Calculated properties

Formula	Space group	System	Method	Remark	²⁷Al principal hyperfine constant A_ii (smallest in magnitude) [MHz]	Intermediate-magnitude principal value of the ²⁷Al hyperfine tensor [MHz]	Largest-magnitude principal component of A(²⁷Al) [MHz]
wurtzite AlN	P63mc	Ge on Al's site next to Y on Al's site, charge 0, spin 1/2, about C1 symmetry, nucleus: Al with 4 N at 1.87 to 1.89 Å, 3.17 Å from the atom with the most spin	HSE06	this charge is never the stable one; the isotropic part lacks core polarization	26.6	26.8	33.5
theta-alumina	-	defect pair of Si incorporated on the Al sublattice and Si incorporated on the Al sublattice, charge +1, spin 1/2, on the Al site with 4 O at a mean 1.77 Å and the Al site with 4 O at a mean 1.77 Å, about Cs symmetry, nucleus: Al with 6 O at 1.86 to 2.06 Å, 3.43 Å from the atom with the most spin, mean of 2 alike	HSE06	this charge is never the stable one; the isotropic part lacks core polarization	18.1	18.2	22.1